formula, space group, system, functional, result
KMg4Bi3, "P4/mmm, No. 123", -, AM05, min. optical phonon freq. at Γ (imag. as negative) 42.05 1/cm
ZrAl2B6, "R-3m, No. 166", -, PBEsol, formation energy from the elements -0.3 eV per atom
Ta3S2, "I4/mmm, No. 139", -, rVV10, min. optical phonon freq. at Γ (imag. as negative) 60.23 1/cm
Cd5SSeTe3, "R3m, No. 160", "+1.6% strain along the [0001] axis, no transverse cell relaxation", HSE06, calculated bandgap energy 0.9 eV
Bi2Te2O7, "C2/m, No. 12", -, LAK, calculated bandgap energy 3.1 eV
CuAgAl2Te4, I-4, -, LDA, AgAlTe2–CuAlTe2 mixing energy (I-42d endmembers as reference) 4.198 meV atom⁻¹
MgBe2F6, "P-31m, No. 162", -, DD-RSH-CAM, calculated bandgap energy 15.5 eV
YRu2Ga2C, P4/mmm, -, rMS-RPBEl, DOS near EF (about ±0.2 eV) 0.486 states/eV per atom
rutile-type WO2, -, under biaxial strain of -0.5% in the (100) plane, HSEsol+SOC, DOS near EF (about ±0.2 eV) 0.163 states/eV per atom
ordered Ba0.75Sr0.25O2, "Imm2, No. 44", -, r²SCAN, harmonic mean of the directional hole effective masses 2.527 m_e; Voigt–Reuss–Hill shear modulus 13.76 GPa; VRH Young's modulus 36.84 GPa; maximum zone-centre phonon frequency ω_max of the modelled cell 903.2 1/cm; Poisson's ratio (Voigt–Reuss–Hill average) 0.339; polycrystalline longitudinal elastic wave velocity vl 3.592 km/s
TiCuB, P-3m1, -, r²SCAN, ρ 5.867 g cm⁻³; average nearest-neighbor distance 2.171 Å; length of lattice vector a 2.982 Å; unit-cell parameter c 8.982 Å; mean bond length between the Cu site and its 12 nearest neighbours 2.774 Å
LaCo2Ge2, I4/mmm, -, PET-OMAD-S (machine-learned potential), min. optical phonon freq. at Γ (imag. as negative) 96.11 1/cm
Tl2GeS, "I-42d, No. 122", -, HSE06, cell volume per atom 30 A^3/atom
HfZrSe2Te2, "Cm, No. 8", "ε_biax = +3% in the (100) plane, all other strains zero", r2SCAN+D3(BJ), strain-induced change in total energy 17.00 meV atom⁻¹; mean in-plane stress σ∥ (positive = tensile) 3.143 GPa
AlBNP, "Pmm2, No. 25", +1.2% strain applied along the [001] axis, LDA, "DOS near EF (about ±0.2 eV) 0.170 states/eV per atom; ⟨vF⟩ 8.374 10⁵ m/s; strain-induced change in total energy 1.040 meV atom⁻¹; uniaxial stress (+ tensile, − compressive) 2.463 GPa"
Ti2MoAlN2, Imm2, at 16 GPa, PBEsol, min. optical phonon freq. at Γ (imag. as negative) 168.7 1/cm